{"formula": "tetragonal Ir4PdAuZn6", "sg": "I4/mmm", "case": "uniaxial strain ε = -1% along [001]", "xc": "PET-MAD-S 1.6 (machine-learned potential)", "E_strain [meV per atom]": 0.592, "uniaxial stress (tension positive) [GPa]": -1.418}
{"formula": "monoclinic CsC2O2", "sg": "C2/m", "case": "uniaxial strain ε = -1.2% along [010]", "xc": "r²SCAN", "remark": "without LO-TO splitting", "highest Γ-point phonon frequency [cm⁻¹]": 1790}
{"formula": "trigonal beryllium sulfide", "sg": "P-3m1", "xc": "MACE-MPA-0+D3(BJ) (machine-learned potential)", "energy relative to wurtzite [meV per atom]": 110.0}
{"formula": "Al5PAs3Sb", "sg": "Imm2", "xc": "LAK", "remark": "doubtful", "electron effective mass m* [mₑ]": 0.38}
{"formula": "trigonal Ta2HfSiC4", "sg": "P3m1", "xc": "r²SCAN", "lowest zone-center optical phonon frequency (negative if imaginary) [cm⁻¹]": 48.45}
{"formula": "2H-gallium(II) sulfide", "case": "applied [1-100]–[0001] shear of +1.2%", "xc": "rVV10", "lowest zone-center optical phonon frequency (negative if imaginary) [cm⁻¹]": 23.55}
{"formula": "orthorhombic Lu2Pt2Al", "sg": "Immm", "case": "fixed Lu2Ni2Al cell", "xc": "HSE", "theoretical band gap [eV]": 0.0}
{"formula": "rhombohedral RbK4AuSb2", "sg": "R-3m", "xc": "SevenNet-0+D3(BJ) (machine-learned potential)", "VRH shear modulus G [GPa]": 6.31, "VRH Young's modulus [GPa]": 16.64, "elastic stiffness coefficient c11 [GPa]": 28.43, "elastic stiffness coefficient c12 [GPa]": 12.21, "elastic stiffness coefficient c13 [GPa]": 8.57, "elastic stiffness coefficient c33 [GPa]": 23.58}
{"formula": "monoclinic ordered MgZr0.5Ti0.5O3", "sg": "C2/m", "xc": "r²SCAN", "remark": "doubtful", "electron effective mass m* [mₑ]": 1.01}
{"formula": "YCuSe2", "sg": "C2/m", "case": "on the lattice of ScCuSe2", "xc": "HSE", "theoretical minimum vertical band gap [eV]": 1.679}
{"formula": "hexagonal tungsten diarsenide", "sg": "P6_3/mmc", "xc": "MACE-MPA-0 (machine-learned potential)", "remark": "doubtful: it relaxed to a cell whose proportions differ from the given one's by over 8%", "VRH shear modulus G [GPa]": 34.00, "VRH Young's modulus [GPa]": 93.10, "elastic stiffness coefficient c11 [GPa]": 173.5, "elastic stiffness coefficient c12 [GPa]": 43.15, "elastic stiffness coefficient c13 [GPa]": 106.1, "elastic stiffness coefficient c33 [GPa]": 300.9}
{"formula": "orthorhombic ordered Ba0.5Sr0.25Ca0.25S", "sg": "Cmmm", "xc": "vdW-DF-C09", "remark": "doubtful", "directionally averaged hole effective mass (harmonic mean) [mₑ]": 0.494}